First-principles data

- O interstitial in low-density amorphous InGaZnO₄ (4.75 g/cm³), site forming a peroxide in charge state 0, one O bonded to Zn (2.01 Å) and In (2.25 Å), the other to Ga (1.90 Å) and In (2.27 Å): HISS (remark: a learned potential made the glass; not checked against measurements, and a related check on crystals missed; one site in one model) (0/−2) defect level below the bottom of the conduction band 1.31 eV, (0/−2) defect level above the top of the valence band 2.14 eV